Simulation summary

When the gas-phase dissociation BMe2(OH)⁺ → BMe(OH)⁺ + CH3 is calculated with ωB97M-V//ωB97X-D3(BJ) (remark: not checked against measurements), the ΔE of dissociation at 0 K is 0.61 eV. When the gas-phase F-loss channel [NiOF]⁺ → [NiO]⁺ + F is calculated with ωB97M-V//ωB97X-D3(BJ) (remark: not checked against measurements; unsure, as CCSD(T) disagrees; the double hybrid and the other functionals disagree; a ground state's spin is unsure), the ΔE of dissociation at 0 K is 2.13 eV.